First-principles data

Within CCSD(T) with measured sublimation enthalpies, the reaction Rh(cod)Cp(g) + 1/9 (CH3)3CNH2(g) → Rh(s) + 5/6 cod(g) + 7/6 CpH(g) + 5/18 CH3CCH(g) + 1/9 HCN(g) (cod: 1,5-cyclooctadiene) is found to have a reaction enthalpy at 298 K of 1.24 eV.
Within CCSD(T) with measured sublimation enthalpies, the Mo deposition reaction MoCl5(g) + 5/3 (CH3)3CNH2(g) → Mo(s) + 5/3 CH3C(CH2)CH3(g) + 5/6 N2(g) + 5 HCl(g) is found to have a reaction enthalpy at 298 K of 0.84 eV.
Within ωB97M-V with measured sublimation enthalpies, the reaction RuCp2(g) + 5 N2H4(g) → Ru(s) + 10 HCN(g) + 10 H2(g) (remark: this method missed its lab check) is found to have a reaction enthalpy at 298 K of 7.47 eV.
Within ωB97M-V with measured sublimation enthalpies and rev-vdW-DF2's formation energy of the solid, the reaction Al(CH3CH(CH2)CH3)3(g) + Ni(EtCp)2(g) → NiAl(s) + 2 cyclo[C(CHCH3)CHCHCHCH](g) + 3 CH3C(CH2)CH3(g) + 5/2 H2(g) (remark: this method missed its lab check) is found to have a reaction enthalpy at 298 K of 2.34 eV.
Within ωB97M-V with measured sublimation enthalpies and rev-vdW-DF2's formation energy of the solid, the reaction Nb(CH3)3Cl2(g) + 3 SiH4(g) → NbSi2(s) + SiCl2(g) + 9/2 H2(g) + 3 CH4(g) (remark: this method missed its lab check) is found to have a reaction enthalpy at 298 K of -4.07 eV.
Within CCSD(T) with measured sublimation enthalpies and rev-vdW-DF2's formation energy of the solid, the reaction 1/2 [RhCl(PF3)2]2(g) + 3/2 SiH2Cl2(g) → RhSi(s) + 2 PF3(g) + 1/2 SiCl2(g) + 3 HCl(g) is found to have a reaction enthalpy at 298 K of 1.39 eV.
Within CCSD(T) with measured sublimation enthalpies and rev-vdW-DF2's formation energy of the solid, the net ALD reaction Ni(CH2CHCH2)2(g) + 2 SiH3N(CH3)2(g) → NiSi2(s) + 6 H2(g) + 3 C2H2(g) + 2 CH3NCH2(g) is found to have a reaction enthalpy at 298 K of 6.48 eV.
Within ωB97M(2) with measured sublimation enthalpies and rev-vdW-DF2's formation energy of the solid, the reaction RuH2(PF3)4(g) + SiH3N(CH3)2(g) → RuSi(s) + 4 PF3(g) + CH3NCH2(g) + 3 H2(g) (remark: the same calculation in ωB97M-V missed its lab check) is found to have a reaction enthalpy at 298 K of 2.60 eV.
Within ωB97M-V with measured sublimation enthalpies, the reaction Ir(MeCp)(cod)(g) + 14 (CH3)2NNH2(g) → Ir(s) + 14 CH3NCH2(g) + 14 HCN(g) + 47/2 H2(g) (cod: 1,5-cyclooctadiene) (remark: this method missed its lab check) is found to have a reaction enthalpy at 298 K of 19.81 eV.
the reaction Co(tmeda)Cl2(g) + 3 Si2Cl6(g) → CoSi(s) + tmeda(g) + 5 SiCl4(g) (tmeda: tetramethylethylenediamine) was studied in ωB97M(2) with measured sublimation enthalpies and rev-vdW-DF2's formation energy of the solid (remark: the same calculation in ωB97M-V missed its lab check), where its reaction enthalpy at 298 K equals -1.81 eV.
the reaction RuCp2(g) + [AlH(CH3)2]3(g) → RuAl(s) + 2 Al(CH3)3(g) + 2 CpH(g) + 1/2 H2(g) was studied in CCSD(T) with measured sublimation enthalpies and rev-vdW-DF2's formation energy of the solid, where its reaction enthalpy at 298 K equals 0.46 eV.
Within ωB97M(2) with measured sublimation enthalpies and rev-vdW-DF2's formation energy of the solid, the reaction 6 Al(N(CH3)2)3(g) + 1/2 [ScI3]2(g) → Al3Sc(s) + 3 AlI(g) + 18 CH3NCH2(g) + 9 H2(g) (remark: the same calculation in ωB97M-V missed its lab check) is found to have a reaction enthalpy at 298 K of 29.75 eV.